compound  space group  case  functional  result
ScAg2  I4/mmm  -  PBE  calculated E_gap 0.00 eV
Ga6TeSe5  -  atomically thin sheet  PBE  enthalpy of mixing from the two-dimensional end members GaTe and GaSe of the same structure type 5.432 meV/atom
HfGeSi4N8  Pm  -  GFN1-xTB (tight binding)  Hill shear modulus 41.26 GPa; aggregate Young's modulus Y (VRH) 111.6 GPa; maximum phonon frequency at Γ (simulation cell) 983.4 cm⁻¹; Hill-averaged Poisson ratio 0.352; polycrystalline longitudinal elastic wave velocity vl 6.251 km/s; vt (polycrystal) 2.985 km/s
hexagonal indium mononitride  -  Cd on the In site, 12.5% Cd  r²SCAN  unit cell dimension a 3.554 Å; unit cell dimension c 5.754 Å; average bond length at the dopant site (4 nearest neighbors) 2.236 Å; ΔV/V (per-atom volumes) 0.671 %